r2SCAN predicts that beta-ZnB4O7 has an isochoric specific heat capacity (298 K) of 0.677 J/g·K. r2SCAN predicts that tetragonal Pd2SrGe2 [I4/mmm] has a ρ (I ∥ a) at 300 K of 35 μΩ-cm and a ρc(300 K) of 26 μΩ-cm. r2SCAN+SOC predicts that holes in monoclinic TaSe3 [P21/m] (remark: The undoped crystal's own electrons and holes change the coefficient by 10 μV/K or more up to 10²⁰ per cm³ at 300 K, up to 10²¹ at 600 K and up to 10²¹ at 900 K, and the second set's often at heavier doping and lower temperature too. Those values hang on the overlap, and on giving electrons and holes the same relaxation time. r2SCAN can close a real gap. HSE06 gives these bands no gap) has a thermopower at 900 K for a doping level of 1e+18 cm⁻³ of 15 μV/K, a thermopower at 900 K for a doping level of 1e+19 cm⁻³ of 16 μV/K, a thermopower at 900 K for a doping level of 1e+20 cm⁻³ of 22 μV/K and a thermopower at 900 K for a doping level of 1e+21 cm⁻³ of 46 μV/K. HSE06+SOC gives holes in rhombohedral CaSb2Te4 [R-3m] a thermopower at 600 K for a doping level of 1e+18 cm⁻³ of 470 μV/K, a thermopower at 600 K for a doping level of 1e+19 cm⁻³ of 297 μV/K, a thermopower at 600 K for a doping level of 1e+20 cm⁻³ of 134 μV/K and a thermopower at 600 K for a doping level of 1e+21 cm⁻³ of 49 μV/K. r2SCAN predicts that AgAl2 [P-3m1] has an ωp (E ∥ a) of 8.7 eV and a plasma frequency ωp along c of 6.7 eV. r2SCAN gives GaAl3O6 [P-1] an ε_inf of 3.15, a lattice contribution to the static dielectric constant of 5.75, a refractive index n of 1.78, a double refraction of 0.020, a below-bandgap Fresnel reflectance of 0.078 and an electronic dipole polarizability of 9.57 Å³ per formula unit. r2SCAN predicts that hexagonal Cd2Ca [P63/mmc] has a superconducting Tc (mu* = 0.10) of 0.00 K and a superconducting Tc (mu* = 0.16) of 0.00 K. HSE06+SOC predicts that electrons in monoclinic Al2Ca4Si2O11 [C2] has a thermopower at 300 K for a doping level of 1e+18 cm⁻³ of -394 μV/K, a thermopower at 300 K for a doping level of 1e+19 cm⁻³ of -205 μV/K and a thermopower at 300 K for a doping level of 1e+20 cm⁻³ of -65 μV/K. HSE06+SOC predicts that triclinic Ag2BaGeSe3S [P1] has a ratio of electrical conductivity to relaxation time at 600 K without doping of 5.9e-05 ×10¹⁸ per Ω m s and a ratio of electrical conductivity to relaxation time at 900 K without doping of 0.0042 ×10¹⁸ per Ω m s. r2SCAN+SOC predicts that electrons in orthorhombic Ta2CaLi2O7 [Cmcm] has a thermopower at 900 K for a doping level of 1e+18 cm⁻³ of -645 μV/K, a thermopower at 900 K for a doping level of 1e+19 cm⁻³ of -447 μV/K, a thermopower at 900 K for a doping level of 1e+20 cm⁻³ of -250 μV/K and a thermopower at 900 K for a doping level of 1e+21 cm⁻³ of -72 μV/K. r2SCAN+U predicts that Mg14ZnFeO16 [Pmmm] has an rms vibrational amplitude of magnesium along a single axis at T = 298 K of 0.064 angstrom, an rms vibrational amplitude of zinc along a single axis at T = 298 K of 0.066 angstrom, an rms vibrational amplitude of iron along a single axis at T = 298 K of 0.061 angstrom and an rms vibrational amplitude of oxygen along a single axis at T = 298 K of 0.064 angstrom. r2SCAN+U predicts that La5Mo2O12 [P1] has a volume per atom of 15.5 A^3/atom.